Calculated properties

When monoclinic C3H6BiN9O [P21/c] is calculated with r2SCAN shifted to the HSE06 gap + SOC, the threshold energy for direct absorption of 1 per micrometer is 3.18 eV, the theoretical offset of the absorption onset above the band gap is 0.09 eV, the threshold energy for direct absorption of 10 per micrometer is 3.35 eV, the optical absorption coefficient for vertical transitions at a wavelength of 589 nm is 0.00 per μm and the photovoltaic efficiency limit of a 0.5 μm film from direct optical transitions is 2.8 %.